Calculated properties

[ωB97X-D3(BJ)] the gas-phase reaction Hf(CH3O)3Cp + cyclo[NHSiH2NHSiH2] → Hf(NHSiH2NHSiH2OCH3)(CH3O)2Cp, second reactant: a molecular model of a silazane ring of two Si; surface modeled: silicon nitride (remark: the new group bends back onto the metal, which a surface may not allow): Hirshfeld charge on the Hf in the product = 0.68 e, Hirshfeld charge on the Si at the reaction site in the product = 0.41 e